crystal; symmetry; theory; remark; highest zone-center phonon [cm⁻¹]
In3S2; C2/m; DFT (r2SCAN); without LO-TO splitting; 282
LaO6TaZr; P312, trigonal; PBE0; without LO-TO splitting; 752
V7SbO20; P1; r2SCAN+rVV10; without LO-TO splitting; 986
O6TaTiY; P2/m, monoclinic; r2SCANh; without LO-TO splitting; 787